r2SCAN+SOC run on AgAuSc [#123] finished: DOS within ~0.4 eV of EF = 0.344 states/eV per atom
DFT (LDA) run on Mg3BN3 (magnesium boron nitride) [#123] finished: wavenumber of the lowest-lying optical phonon at the Brillouin zone centre (negative if imaginary) = 147.4 1/cm
DFT (r2SCAN) run on KCs3H4O4 [#1] finished: mean electronic dielectric constant ε∞ = 2.664, direction-averaged n(0) = 1.632
DFT-PBEsol run on GaSc2N3 [#164], -1% (0001) biaxial strain finished: energy relative to the unstrained structure = 3.662 meV/atom, direction-averaged in-plane stress σip (positive for tension) = -5.286 GPa
HSE12s run on GaNaSe2O8 [#12], in the unit cell of AgGaSe2O8 finished: calculated lowest direct band-gap energy E_dir = 5.809 eV
AFQMC run on SiS2 (silicon disulfide) [#136] finished: cohesive energy Ec = 3.997 eV per atom; vs expt.: SiS2 (Ibam): cohesive energy = 4.21 eV per atom (heats of formation)
DFT (LDA) run on AgZnCl3 [Cmc21] (remark: without LO-TO splitting) finished: highest Γ-point phonon frequency = 337 1/cm
DFT-PBEsol run on In3Ga3N5As [P3m1] finished: ΔEf = -0.14 eV per atom
HSE06+D3(BJ) run on Ca2Sr2IBr7 [#8] finished: V/N = 34.3 Å3/atom
DFT-PBEsol run on MoW2Si6 [#69] finished: ρ(300 K) = 12.4 micro-ohm cm
DFT (r2SCAN) run on RhIr5Si4 [#12] finished: a-axis lattice constant = 12.33 Å, lattice parameter b = 3.987 Å, cell length c = 6.896 Å, mass density = 13.91 g/cm3, avg. NN distance rNN = 2.411 Å, cell angle beta (conventional cell) = 124.0 °
HISS+SOC run on TaN (tantalum mononitride) [#194] finished: calculated band gap Eg = 0.00 eV; vs expt.: TaN (ε, hexagonal B35): band gap = 0 eV (a metal, no gap)
vdW-DF2 run on Ga4Ti2Lu [#139] finished: DOS within ~0.2 eV of EF = 0.815 states/eV per atom
TM run on Ag2Hf [#129], 5 GPa finished: V/N = 17.8 Å3/atom
DFT (r2SCAN) run on RhTeS2 [C2/m] finished: DOS within ~0.2 eV of EF = 0.290 states/eV per atom, average band velocity magnitude at EF = 6.267 10⁵ m/s
PBEsol+DMFT run on ferroelectric LN [#161], -1% (11-20) biaxial strain finished: largest persistent d-electron local moment in the paramagnet = 0.034 Bohr magnetons, maximum equal-time d-shell moment = 1.360 Bohr magnetons
PET-MAD-S 1.6 (machine-learned potential) run on Zn7Se2Te5 [#160] (remark: without LO-TO splitting) finished: highest Γ-point phonon frequency = 226 1/cm
MACE-MPA-0+D3(BJ) (machine-learned potential) run on CuCsSe [#63], under uniaxial strain of +1.2% in the [100] direction (remark: without LO-TO splitting) finished: highest Γ-point phonon frequency = 324 1/cm
PET-OMat-S+D3(BJ) (machine-learned potential) run on PtGe3S4Se2Te2 [#1] finished: V/N = 21.6 Å3/atom
SCAN+rVV10 run on Co2RuNb [#123] finished: DOS within ~0.2 eV of EF = 0.857 states/eV per atom, average band velocity magnitude at EF = 3.621 10⁵ m/s
HISS run on ZnZr5 [#189] finished: calculated band gap Eg = 0.00 eV
DFT (r2SCAN) run on Al2CoFe [#225], 10 GPa finished: V/N = 10.8 Å3/atom
DFT-PBEsol run on GaVO4 (gallium vanadate) [#216] finished: B0 = 95 GPa
DFT (r2SCAN) run on Ag2CdSnSSe3 [Cm] finished: V/N = 27.1 Å3/atom